Task: estimate the PET-MAD-S 1.6 (machine-learned potential) result for HfZrTi<sub>2</sub>Ir<sub>4</sub>Si<sub>4</sub> (Pm) (+3% shear deformation between [100] and [010]).
Answer: strain-induced change in total energy 3.953 meV per atom and shear stress 2.836 GPa

Q: What does LDA give for Sn<sub>2</sub>GeSi (Pmm2) ((001) biaxial strain, ε<sub>∥</sub> = +2%, ε<sub>⊥</sub> = 0)?
A: The strain-induced change in total energy is 8.617 meV per atom and the average in-plane stress (tensile positive) is 2.435 GPa.

Q: What does r2SCAN give for an atomically thin sheet of stannous oxide (isotropic in-plane strain of -1.2%)?
A: The strain-induced change in total energy is 2.930 meV per atom and the average in-plane stress (tensile positive) is -1.130 N/m.

Task: estimate the EAM (force field) result for Co<sub>3</sub>Pd<sub>5</sub>Ni<sub>2</sub> (P3m1) (uniaxial strain ∥ [11-20]: +1.5%).
Answer: strain-induced change in total energy 1.339 meV per atom and uniaxial stress σ (positive in tension) 2.103 GPa

Task: estimate the PBEsol result for NiFe (R-3m) ((0001)-plane biaxial strain: +1%) (remark: doubtful).
Answer: strain-induced change in total energy 2.569 meV per atom

Q: What does PBE+D3(BJ) give for PbSnO<sub>2</sub> (P4/nmm) ((001)-plane biaxial strain: +0.8%)?
A: The strain-induced change in total energy is 0.897 meV per atom and the average in-plane stress (tensile positive) is 1.042 GPa.

Q: What does Stillinger-Weber (force field) give for HgZnSSe (R3m) (-1% uniaxial strain along [0001])?
A: The strain-induced change in total energy is 0.653 meV per atom and the uniaxial stress σ (positive in tension) is -0.873 GPa.

Task: estimate the LDA result for In<sub>2</sub>PAs (Cm) (uniaxial strain ∥ [100]: -1%).
Answer: strain-induced change in total energy 0.660 meV per atom and uniaxial stress σ (positive in tension) -0.806 GPa

Task: estimate the PBEsol result for ScAlN<sub>2</sub> (C2/m) ((001)-plane biaxial strain: +1%).
Answer: strain-induced change in total energy 2.719 meV per atom and average in-plane stress (tensile positive) 4.524 GPa

Task: estimate the PET-MAD-S 1.6+D3(BJ) (machine-learned potential) result for Ca<sub>2</sub>WMoO<sub>8</sub> (C2) (uniaxial strain ∥ [010]: -3.6%).
Answer: strain-induced change in total energy 0.970 meV per atom and uniaxial stress σ (positive in tension) -0.274 GPa

Q: What does r2SCAN give for Ti4GeSi7 (C2) (+3% uniaxial strain along [001])?
A: The strain-induced change in total energy is 10.20 meV per atom and the uniaxial stress σ (positive in tension) is 7.815 GPa.

Task: estimate the PBEsol result for TaSbO5 (P2/m) (+2.4% biaxial strain in the (001) plane, other dimensions held).
Answer: strain-induced change in total energy 20.91 meV per atom and average in-plane stress (tensile positive) 11.30 GPa

Task: estimate the RPBE result for zinc(II) oxide (F-43m) (uniaxial strain ∥ [111]: -3%).
Answer: strain-induced change in total energy 4.766 meV per atom and uniaxial stress σ (positive in tension) -4.511 GPa

Task: estimate the PET-MAD-S 1.6 (machine-learned potential) result for K<sub>4</sub>Cl<sub>3</sub>Br (Pmmm) ((010) biaxial strain, ε<sub>∥</sub> = +2.4%, ε<sub>⊥</sub> = 0).
Answer: strain-induced change in total energy 4.406 meV per atom and average in-plane stress (tensile positive) 0.980 GPa

Q: What does rigid-ion Morse (force field) give for Ba2ZrTiO6 (P4mm) (+2% biaxial strain in the (001) plane) (remark: doubtful)?
A: The strain-induced change in total energy is 10.74 meV per atom and the average in-plane stress (tensile positive) is 5.975 GPa.

Q: What does PET-OMAD-S (machine-learned potential) give for Zr<sub>3</sub>N (R-3c) ((0001)-plane biaxial strain: -2.25%)?
A: The strain-induced change in total energy is 13.05 meV per atom and the average in-plane stress (tensile positive) is -5.424 GPa.

Q: What does PET-OMat-S (machine-learned potential) give for Ru<sub>4</sub>IrNi<sub>3</sub> (Fmm2) ((010)-plane biaxial strain: -1%)?
A: The strain-induced change in total energy is 3.905 meV per atom and the average in-plane stress (tensile positive) is -4.961 GPa.

Task: estimate the PET-OMAD-S (machine-learned potential) result for 10H-silicon carbide (P3m1) (uniaxial strain ∥ [1-100]: +1%).
Answer: strain-induced change in total energy 1.422 meV per atom and uniaxial stress σ (positive in tension) 4.388 GPa

Task: estimate the PBEsol result for a sheet of MoSSe (+1.5% uniaxial strain in its plane, at right angles to a shortest lattice vector).
Answer: strain-induced change in total energy 2.314 meV per atom and σ<sub>2D</sub> (uniaxial, tensile positive) 1.769 N/m

Q: What does PBE give for NbTi<sub>3</sub>O<sub>8</sub> (Pmm2) ((010)-plane biaxial strain: -2.4%)?
A: The strain-induced change in total energy is 12.49 meV per atom and the average in-plane stress (tensile positive) is -4.543 GPa.

Q: What does MACE-MPA-0 (machine-learned potential) give for C (Fd-3m) (-1% uniaxial strain along [001])?
A: The strain-induced change in total energy is 1.228 meV per atom and the uniaxial stress σ (positive in tension) is -6.877 GPa.

Task: estimate the PET-MAD-S 1.6 (machine-learned potential) result for HfW2MoN4 (P3m1) (+1.5% shear strain between [1-100] and [11-20]).
Answer: strain-induced change in total energy 0.922 meV per atom and shear stress 2.028 GPa

Task: estimate the r2SCAN result for an atomically thin sheet of WSeTe (uniaxially strained by +0.5% along a shortest lattice vector).
Answer: strain-induced change in total energy 0.279 meV per atom and σ<sub>2D</sub> (uniaxial, tensile positive) 0.521 N/m

Q: What does PET-OMAD-S (machine-learned potential) give for an atomically thin sheet of As<sub>4</sub>Se<sub>3</sub>S<sub>3</sub> (ε = +2% along the shortest lattice translation, zero transverse strain) (remark: doubtful: it relaxed to a cell whose proportions differ from the given one's by over 8%)?
A: The strain-induced change in total energy is 0.703 meV per atom and the σ<sub>2D</sub> (uniaxial, tensile positive) is 0.226 N/m.

Task: estimate the PBEsol result for an atomically thin sheet of Bi<sub>3</sub>SbSe<sub>6</sub> (uniaxial strain of -1% in the sheet plane, transverse to the shortest primitive vector).
Answer: strain-induced change in total energy 0.581 meV per atom and σ<sub>2D</sub> (uniaxial, tensile positive) -0.625 N/m

Q: What does MACE-MPA-0 (machine-learned potential) give for TaMo (Cmmm) ((001) biaxial strain, ε<sub>∥</sub> = +1.6%, ε<sub>⊥</sub> = 0)?
A: The strain-induced change in total energy is 13.18 meV per atom and the average in-plane stress (tensile positive) is 7.375 GPa.

Q: What does PET-OMat-S (machine-learned potential) give for Ga<sub>2</sub>AlAs<sub>3</sub> (P3m1) ((0001)-plane biaxial strain: -0.75%)?
A: The strain-induced change in total energy is 1.224 meV per atom and the average in-plane stress (tensile positive) is -1.115 GPa.

Q: What does PBE+D3(BJ) give for HfZrS<sub>2</sub>TeSe (Pm) ((001) biaxial strain, ε<sub>∥</sub> = -3.6%, ε<sub>⊥</sub> = 0)?
A: The strain-induced change in total energy is 26.20 meV per atom and the average in-plane stress (tensile positive) is -4.907 GPa.

Task: estimate the PET-OMAD-S (machine-learned potential) result for Co6ZnGeC2 (P4/mmm) (-0.8% biaxial strain in the (001) plane).
Answer: strain-induced change in total energy 1.971 meV per atom and average in-plane stress (tensile positive) -3.938 GPa

Task: estimate the PET-OMat-S (machine-learned potential) result for Nb<sub>2</sub>W<sub>2</sub>Mo (Cm) ((001)-plane biaxial strain: +1.5%).
Answer: strain-induced change in total energy 6.702 meV per atom and average in-plane stress (tensile positive) 4.334 GPa

Task: estimate the PBE result for Cd4Hg2SSe5 (P3m1) (+1.6% biaxial strain in the (11-20) plane).
Answer: strain-induced change in total energy 2.764 meV per atom and average in-plane stress (tensile positive) 1.035 GPa

Q: What does SevenNet-0 (machine-learned potential) give for Hf<sub>5</sub>TaN<sub>6</sub> (Amm2) ((001) biaxial strain, ε<sub>∥</sub> = +1.6%, ε<sub>⊥</sub> = 0)?
A: The strain-induced change in total energy is 12.44 meV per atom and the average in-plane stress (tensile positive) is 10.40 GPa.